Calculated properties

With PET-MAD-S 1.6 (machine-learned potential), we obtain for Cu3Hf2Ti2 (P3m1, trigonal) a bulk modulus B of 116 GPa.

Calculations on CsCl-type FeRh (using the RhGa cell parameters) with PBEsol yield a bulk modulus B of 193 GPa.

Calculations on Cu4Ni (P42/m, tetragonal) with EAM (force field) yield a bulk modulus B of 134 GPa.

With MACE-MPA-0 (machine-learned potential), we obtain for Ni4Pt5Rh (P4/mmm, tetragonal) a bulk modulus B of 227 GPa.

Calculations on C4MoZr4 (I4/m, tetragonal) with PBEsol yield a bulk modulus B of 212 GPa.

With PET-MAD-S 1.6 (machine-learned potential), we obtain for CuPZr3 (Cmcm, orthorhombic) a bulk modulus B of 121 GPa.

With rigid-ion Morse (force field), we obtain for Sc2Ti2O7 (Fd-3m) a bulk modulus B of 184 GPa.

Calculations on AgI6Na (P-1, triclinic) with PBEsol yield a bulk modulus B of 9 GPa.

With r²SCAN, we obtain for GeRb2Sb2 (Ibam, orthorhombic) a bulk modulus B of 16 GPa.

With PET-OMat-S (machine-learned potential), we obtain for HfPtRhZn (I-4m2, tetragonal) a bulk modulus B of 183 GPa.

With r²SCAN, we obtain for Cu2PbSb2Sr (P-3m1, trigonal) a bulk modulus B of 56 GPa.

With rVV10, we obtain for IrI3 (C2/m) a bulk modulus B of 25 GPa.

With EAM (force field), we obtain for AgNi (P4/mmm, tetragonal) a bulk modulus B of 127 GPa.

Calculations on ordered Mg0.25Zn0.75Po (P-43m, cubic) with PET-MAD-S 1.6+D3(BJ) (machine-learned potential) yield a bulk modulus B of 40 GPa.

Calculations on MgNa2S4Ti (I-42m, tetragonal) with PBEsol yield a bulk modulus B of 34 GPa.

With MACE-MPA-0 (machine-learned potential), we obtain for Ni6CuCo (P4/mmm) a bulk modulus B of 203 GPa.